[DFT-r2SCAN] LiMnCu6 (Fm-3m): net spin moment = 0.00 μ_B/atom
[r2SCAN+U] Li2FeRhO4 (P2/m): net spin moment = 0.00 μ_B/atom
[DFT-r2SCAN] CaTi4N5 (R-3m): net spin moment = 0.00 μ_B/atom
[r2SCAN+rVV10] CsRbCd3Te4 (Ima2): net spin moment = 0.00 μ_B/atom
[DFT-r2SCAN] PrRu4B4 (P42/n) (remark: 4f moments left out): net spin moment = 0.00 μ_B/atom
[DFT-r2SCAN] TaWPS (Pmm2): net spin moment = 0.00 μ_B/atom
[DFT-r2SCAN] NiPd2GaTe2 (P63/mmc): net spin moment = 0.00 μ_B/atom
[DFT-r2SCAN] Rh2PdSi (Pnma): net spin moment = 0.00 μ_B/atom
[DFT-r2SCAN] CeTa3S6 (P6322) (remark: the magnetic order is undecided): net spin moment = 0.00 μ_B/atom
[DFT-r2SCAN] Cs2LiVO4 (Cmc21): net spin moment = 0.00 μ_B/atom
[r2SCAN+rVV10] Cs2Tl2PdSn2Te9 (Fmmm): net spin moment = 0.00 μ_B/atom
[DFT-r2SCAN] LuHfN2 (R-3m): net spin moment = 0.00 μ_B/atom